DFT results

Compound	Symmetry	System	Method	Remark	Result
Ag2S	P212121	(001) surface, 7.1 Å film	PET-OMAD-S (machine-learned potential)	-	surface energy per unit area 0.26 J/m2
PdPtAg7	P-6	-	vdW-DF3-opt1	doubtful: it includes the strain energy of another functional's geometry	formation energy from the elements 0.02 eV atom⁻¹
MgZr₂Pt₂	P4/mbm, tetragonal	neutral magnesium vacancy, 30-atom host supercell	PBEsol	-	density of states within about 0.4 eV of the Fermi energy 0.659 states/eV per atom
Ir₃Co₄Pt	P4mm, tetragonal	-	HSE06	-	density of states within about 0.2 eV of the Fermi energy 0.491 states/eV per atom; spin polarisation near the Fermi level -43.85 %; largest local spin magnetic moment μ_spin 2.418 μB
V3AsN	Cmcm	-	r2SCAN	-	lattice parameter along the a axis 3.150 Å; b 9.996 Å; cell length c 7.526 Å; mass per unit volume 6.777 g cm⁻³; average nearest-neighbor distance ⟨d_NN⟩ 2.091 Å; shortest interatomic contact 1.922 Å
Ti₅NbCo₄(110) surface	P4/mmm, tetragonal	film 4.2 angstroms in thickness	optB88-vdW	-	vacuum work function 3.70 eV
Fe₅Co(112̄0) surface	P3̄m1, trigonal	film 7.9 angstroms in thickness	HSE12s	-	density of states within about 0.2 eV of the Fermi energy 0.271 states/eV per atom; spin polarisation near the Fermi level -1.05 %; largest local spin magnetic moment μ_spin 3.328 μB
U₂RhC₂(001) surface	I4/mmm, tetragonal	film 12.3 angstroms in thickness	mBEEF	-	magnetization M 0.56 μ_B/atom
YSc₂Pd₄In(101̄0) surface	R3̄m, rhombohedral	film 5.4 angstroms in thickness	MS-PBEl	-	density of states within about 0.2 eV of the Fermi energy 0.681 states/eV per atom
TiTa₃	P4/mmm, tetragonal	neutral titanium vacancy, Ti-rich case, periodic cell with 32 atoms	r²SCAN+SOC	doubtful: it includes the strain energy of another functional's geometry	formation enthalpy 2.29 eV
Nb₄W₃(0001) surface	R3̄m, rhombohedral	film 19.4 angstroms in thickness	optB86b-vdW	doubtful	density of states within about 0.2 eV of the Fermi energy 0.710 states/eV per atom
Sb₂Ga₂O₄SeS	I4mm, tetragonal	-	vdW-DF2	-	m_e* 0.30 mₑ